Computed values

An interstitial Cu atom in β-SrCN2 (under the most favorable growth conditions for the defect) was studied in r2SCAN with HSE06 band edges (remark: further charges may be stable), where its formation energy for EF in the middle of the band gap equals 2.33 eV.

Within DFT (r2SCAN), a Li-on-Mg substitution paired with a N-on-O substitution in periclase (MgO) is found to have an E_bind (isolated defects minus complex) for (Li_Mg-N_O)[0] from Li_Mg[-1] + N_O[+1] of 0.75 eV, an E_bind (isolated defects minus complex) for (Li_Mg-N_O)[-1] from Li_Mg[-1] + N_O[0] of 0.14 eV and an E_bind (isolated defects minus complex) for (Li_Mg-N_O)[-2] from Li_Mg[-1] + N_O[-1] of -0.79 eV.

Within DFT (r2SCAN), a neutral O monovacancy in Sr2Ge3O8 (space group C2/m) (under O-rich conditions, 8j site with fractional coordinates 0.09, 0.22, 0.88) (remark: Another defect let the crystal relax to a form that is 3 meV per atom lower, so the crystal is unstable at 0 K) is found to have a formation enthalpy of 3.84 eV.

A Li monovacancy in beta-Li3PO4 (site 2a: 0 0.16 0) was studied in r2SCAN with HSE06 band edges (remark: further charges may be stable), where its 300 K emission peak width (FWHM) for capture of a CBM electron by the 0 charge state equals 0.87 eV.

a (101)-oriented RbMnF4·H2O surface (space group C2/c) (H (out of FH) termination above Rb, F (out of FH) and O, from the bulk band edges) was studied in hybrid DFT (HSE06), where its valence band maximum below the vacuum level equals 6.45 eV.

The Ga–Mo antisite pair in MAX-phase GaMo2C (charge: 0) was studied in DFT (r2SCAN) (remark: ends as another defect, in which an exchanged atom lies far from the site that it was given), where its antisite pair formation energy (nearby sites) equals 2.83 eV.

Within r2SCAN+rVV10, a disordered solid solution of Sn0.233La0.767Te (space group Fm-3m) (remark: The cell didn't keep the structure that is given, since its atoms moved up to 1.5 Å from their sites, so its values are those of a distorted form) is found to have an average volume per atom of 34.2 Å³/atom.

The (10-1) surface of Sc2S3 (space group C2/m) (ending in Sc2S3 over Sc2S3) was studied in DFT (r2SCAN), where its vertical relaxation of surface scandium (negative towards the centre of the slab) equals -0.14 Å.